DFT results

We ran MACE-MPA-0 (machine-learned potential) on Ag on the Pt site in ThPt$_4$Ge$_{12}$ (Im-3, cubic) (substitution level 1/8) and found that its substitution energy is 2.21 eV. When Bi on the Cd site (next to 4 Se) in ordered Mg$_{0.2}$Cd$_{0.8}$S$_{0.6}$Se$_{0.4}$ (Cm, monoclinic) (substitution level 1/12) is calculated with r2SCAN+rVV10, the substitution energy is 2.27 eV. We ran DFT-PBEsol on Bi on the Ge site (site 1 of 2) in GeS$_2$ (Fdd2, orthorhombic) (substitution level 1/12) and found that its substitution energy is 1.38 eV. When Cu on the Ir site in Ir$_2$ZnAl (P4/mmm, tetragonal) (substitution level 1/16) is calculated with DFT-r2SCAN (remark: doubtful: it includes the strain energy of another functional's geometry), the substitution energy is 0.84 eV.